Computed values

Compound & Space group & System & Functional & Remark & Result \\
\hline
HgBa2S3 & No. 62 & O_S (site 1 of 3), substitution level 1/24 & DFT-HSE06 & - & lattice parameter a 9.001 Å; length of lattice vector b 4.323 Å; unit cell dimension c 17.32 Å; average of the 2 shortest interatomic distances from the doping site 2.317 Å; change in average atomic volume -0.935 % \\
CdPb2SeTe2 & No. 156 & (11-20) face, 4.4 Å thick film & BLYP & doubtful: it includes the strain energy of another functional's geometry & γ_surf -0.03 J/m² \\
Ga4Pd4La3 & No. 71 & - & PET-MAD-S 1.6 (machine-learned potential) & doubtful: it relaxed to a cell whose proportions differ from the given one's by over 8% & B0 78 GPa \\
Ti4V2C3N3 & P3m1 & neutral C-on-N antisite (site 2 of 3), 48-atom cell & DFT-r2SCAN & - & average outward breathing displacement of the defect's nearest neighbours -0.009 Å \\